Formula & System & Method & Remark & d_H–H of the adsorbed species [Å] \\
\hline
H2 on Si-terminated C54 TiSi2(111) with 8.8 preadsorbed Si atoms per nm² & A = 1.36 nm² & rev-vdW-DF2 & - & 0.75 \\
adsorbed H2 on Ir(111) with preadsorbed I at 5.8 atoms/nm² & A = 1.03 nm² & rev-vdW-DF2 & an adsorbed state may be short-lived; only a state on top of the layer, and a chemisorbed one may have been missed & 0.76 \\
H2 adsorbed on Cu(111) & - & rev-vdW-DF2 & - & 0.75 \\
H2(ads) on NiSi2(111) with Si termination & - & rev-vdW-DF2 & - & 0.75 \\